Task: estimate the r²SCAN result for C3Si5 (Pm).
Answer: mean density of states in a window of roughly ±0.2 eV centred on E<sub>F</sub> 0.136 states/eV per atom

Q: What does r²SCAN+rVV10 give for Bi<sub>3</sub>Se<sub>4</sub> (R-3m)?
A: The mean density of states in a window of roughly ±0.2 eV centred on E<sub>F</sub> is 0.373 states/eV per atom.

Q: What does LDA give for CoGeIrSi (P2<sub>1</sub>) (+1.5% axial strain in the [100] direction) (remark: doubtful)?
A: The mean density of states in a window of roughly ±0.2 eV centred on E<sub>F</sub> is 0.273 states/eV per atom.

Q: What does GGA-PBEsol give for CHf<sub>2</sub>N (R-3m)?
A: The mean density of states in a window of roughly ±0.2 eV centred on E<sub>F</sub> is 0.229 states/eV per atom and the average v<sub>F</sub> is 8.879 10⁵ m/s.

Task: estimate the revPBE result for As<sub>2</sub>BaPdZn (C2/m) (+2.4% equibiaxial strain in (001)).
Answer: mean density of states in a window of roughly ±0.2 eV centred on E<sub>F</sub> 0.477 states/eV per atom

Q: What does GGA-PBE give for WSe<sub>3</sub> (tungsten triselenide) (P4/nmm) (remark: doubtful)?
A: The mean density of states in a window of roughly ±0.2 eV centred on E<sub>F</sub> is 0.321 states/eV per atom.

Task: estimate the LAK result for O<sub>5</sub>RuW (I4mm).
Answer: mean density of states in a window of roughly ±0.2 eV centred on E<sub>F</sub> 0.354 states/eV per atom, spin polarization around the Fermi energy -35.00 % and maximum atom-resolved spin moment 1.199 μ_B

Q: What does GGA-PBE give for TaSbSe5 (I4mm)?
A: The mean density of states in a window of roughly ±0.2 eV centred on E<sub>F</sub> is 0.454 states/eV per atom.

Task: estimate the r²SCAN+D3(BJ) result for C<sub>3</sub>GeSi<sub>4</sub> (Amm2) (+2% axial strain in the [001] direction).
Answer: mean density of states in a window of roughly ±0.2 eV centred on E<sub>F</sub> 0.095 states/eV per atom

Task: estimate the GGA-PBEsol result for Al<sub>2</sub>NiRh (P4/mmm) (under an applied pressure of 6 GPa).
Answer: mean density of states in a window of roughly ±0.2 eV centred on E<sub>F</sub> 0.410 states/eV per atom and average v<sub>F</sub> 4.830 10⁵ m/s

Q: What does LDA (VWN) give for S<sub>4</sub>TaTi (P-3m1)?
A: The mean density of states in a window of roughly ±0.2 eV centred on E<sub>F</sub> is 0.381 states/eV per atom.

Q: What does GGA-PBEsol give for C<sub>2</sub>NbTi (P4/mmm) (+3% equibiaxial strain in (001))?
A: The mean density of states in a window of roughly ±0.2 eV centred on E<sub>F</sub> is 0.340 states/eV per atom, the average v<sub>F</sub> is 6.244 10⁵ m/s, the E<sub>strain</sub> is 36.99 meV/atom and the half-trace of the in-plane stress tensor (compression negative) is 17.68 GPa.

Task: estimate the GGA-PBE result for BrSbW (P-6m2).
Answer: mean density of states in a window of roughly ±0.2 eV centred on E<sub>F</sub> 0.760 states/eV per atom

Task: estimate the rev-vdW-DF2 result for CGe<sub>4</sub>Si<sub>5</sub> (R3m) (+1% axial strain in the [1-100] direction).
Answer: mean density of states in a window of roughly ±0.2 eV centred on E<sub>F</sub> 0.049 states/eV per atom

Task: estimate the RPBE result for Cu<sub>2</sub>MoSnTe<sub>6</sub> (R3).
Answer: mean density of states in a window of roughly ±0.2 eV centred on E<sub>F</sub> 0.564 states/eV per atom

Task: estimate the MS2 result for InLiO (P4/mmm) (remark: doubtful).
Answer: mean density of states in a window of roughly ±0.2 eV centred on E<sub>F</sub> 0.146 states/eV per atom

Task: estimate the GGA-PBE result for Ni<sub>2</sub>PdPtSi<sub>4</sub> (Pm) (-3.6% equibiaxial strain in (010)).
Answer: mean density of states in a window of roughly ±0.2 eV centred on E<sub>F</sub> 0.317 states/eV per atom, E<sub>strain</sub> 17.63 meV/atom and half-trace of the in-plane stress tensor (compression negative) -6.062 GPa

Q: What does BLYP give for Co<sub>6</sub>NiPt (P-6m2)?
A: The mean density of states in a window of roughly ±0.2 eV centred on E<sub>F</sub> is 0.693 states/eV per atom, the spin polarization around the Fermi energy is -52.83 % and the maximum atom-resolved spin moment is 1.653 μ_B.

Q: What does WC give for B2 RuSc (-2.4% axial strain in the [001] direction)?
A: The mean density of states in a window of roughly ±0.2 eV centred on E<sub>F</sub> is 0.948 states/eV per atom and the average v<sub>F</sub> is 5.011 10⁵ m/s.

Task: estimate the LDA+SOC result for rhombohedral Sb (R-3m) (at 4 GPa) (remark: doubtful).
Answer: mean density of states in a window of roughly ±0.2 eV centred on E<sub>F</sub> 0.136 states/eV per atom

Task: estimate the RPBE result for N<sub>2</sub>RuW (Pmm2).
Answer: mean density of states in a window of roughly ±0.2 eV centred on E<sub>F</sub> 0.596 states/eV per atom and average v<sub>F</sub> 2.930 10⁵ m/s

Task: estimate the GGA-PBEsol result for C<sub>2</sub>Ge<sub>2</sub>Si<sub>3</sub>Ta (P3m1) (under an applied pressure of 4 GPa).
Answer: mean density of states in a window of roughly ±0.2 eV centred on E<sub>F</sub> 0.240 states/eV per atom

Q: What does GGA-PBE give for PtNi3Si4 (Pm) (+1.12% shear strain between [100] and [010])?
A: The mean density of states in a window of roughly ±0.2 eV centred on E<sub>F</sub> is 0.302 states/eV per atom, the E<sub>strain</sub> is 0.501 meV/atom and the shear stress is 1.173 GPa.

Task: estimate the AM05+U result for ordered Ta<sub>0.5</sub>Nb<sub>0.5</sub>O<sub>2</sub> (Cmmm) (under an applied pressure of 10 GPa).
Answer: mean density of states in a window of roughly ±0.2 eV centred on E<sub>F</sub> 0.455 states/eV per atom

Q: What does LDA give for WSiC2 (P3m1)?
A: The mean density of states in a window of roughly ±0.2 eV centred on E<sub>F</sub> is 0.397 states/eV per atom.

Q: What does r²SCAN give for Ge<sub>2</sub>Si<sub>2</sub>Ti<sub>3</sub>V (Pm) (+1.2% equibiaxial strain in (010))?
A: The mean density of states in a window of roughly ±0.2 eV centred on E<sub>F</sub> is 0.499 states/eV per atom, the E<sub>strain</sub> is 3.255 meV/atom and the half-trace of the in-plane stress tensor (compression negative) is 2.963 GPa.

Task: estimate the r²SCAN result for C15 Cr<sub>2</sub>Nb (Fd-3m) (+2% equibiaxial strain in (111)).
Answer: mean density of states in a window of roughly ±0.2 eV centred on E<sub>F</sub> 0.919 states/eV per atom

Q: What does GGA-PBE give for HfN<sub>5</sub>Nb<sub>2</sub>Zr<sub>2</sub> (I4mm) (same cell size and shape as HfTa<sub>2</sub>Nb<sub>2</sub>N<sub>5</sub>)?
A: The mean density of states in a window of roughly ±0.2 eV centred on E<sub>F</sub> is 0.315 states/eV per atom.

Q: What does WC give for full-Heusler Co<sub>2</sub>SiV?
A: The mean density of states in a window of roughly ±0.2 eV centred on E<sub>F</sub> is 1.143 states/eV per atom, the average v<sub>F</sub> is 1.815 10⁵ m/s, the spin polarization around the Fermi energy is 20.07 % and the maximum atom-resolved spin moment is 0.997 μ_B.

Task: estimate the GGA-PBEsol result for fcc ruthenium.
Answer: mean density of states in a window of roughly ±0.2 eV centred on E<sub>F</sub> 1.050 states/eV per atom, average v<sub>F</sub> 6.946 10⁵ m/s, Hill shear modulus 200.7 GPa, VRH Young's modulus 502.8 GPa, elastic constant C<sub>11</sub> 516.4 GPa and elastic constant C<sub>12</sub> 250.5 GPa
Measurements on Ru (P63/mmc) find a Young's modulus of 412 GPa (approximate). Measurements on Ru (hcp, P63/mmc) find a shear modulus of 171 GPa (298 K, approximate).

Q: What does LDA give for Co3GeSi4 (R3)?
A: The mean density of states in a window of roughly ±0.2 eV centred on E<sub>F</sub> is 0.615 states/eV per atom.

Q: What does MS2 give for Bi<sub>3</sub>Ga<sub>2</sub>In (P3m1) (+2.25% equibiaxial strain in (10-10))?
A: The mean density of states in a window of roughly ±0.2 eV centred on E<sub>F</sub> is 0.143 states/eV per atom.